crystal  symmetry  case  method  remark  result
tetragonal Ca2HfMnBi4  P-4m2, No. 115  -  r2SCAN meta-GGA  doubtful: it includes the strain energy of another functional's geometry  formation energy from the elements -0.4 eV atom⁻¹
rhombohedral FeCoAl2As2  R-3m, No. 166  ε_biax = +1% in the (11-20) plane  DFT (PBE)  -  c lattice constant 21.32 angstrom; density ρ 5.805 g cm⁻³; average nearest-neighbor distance 2.429 angstrom; shortest Co–X distance (X in the first shell) 2.414 angstrom; first-shell Co bond distance (max.) 2.425 angstrom; out-of-plane strain ε_⊥ for the (11-20) orientation -1.007 %
monoclinic TiSiO4  C2/m, No. 12  uniaxial strain ε = +1.5% along [010]  r2SCAN meta-GGA  -  lattice constant a 9.521 angstrom; length of lattice vector b 3.756 angstrom; c lattice constant 7.261 angstrom; density ρ 3.853 g cm⁻³; average nearest-neighbor distance 1.809 angstrom; shortest Ti–X distance (X in the first shell) 1.902 angstrom
rhombohedral Mg2Mn3AlSe8  R-3m, No. 166  ε_biax = -1% in the (11-20) plane  MACE-MPA-0 (machine-learned potential)  -  V/N 23 Å³ per atom
tetragonal MnFePt6  P4/mmm, No. 123  ε_biax = +3% in the (001) plane  PET-OMat-S (machine-learned potential)  -  strain energy E_s 17.24 meV per atom; mean in-plane normal stress in the tension-positive convention 5.931 GPa
orthorhombic InGa2P2As  Imm2, No. 44  -  DFT (PBEsol)  -  lattice constant a 3.980 angstrom; length of lattice vector b 3.997 angstrom; c lattice constant 17.06 angstrom; density ρ 4.787 g cm⁻³; average nearest-neighbor distance 2.416 angstrom
BiSbTe3  -  2D sheet, -3% in-plane biaxial strain  HSE06@PBE  doubtful: the step to a band edge, which was taken from another method's bands, may not hold here  calculated band gap E_g 1.3 eV
B2 TiZn  Pm-3m, No. 221  -  r2SCAN meta-GGA  -  V/N 15 Å³ per atom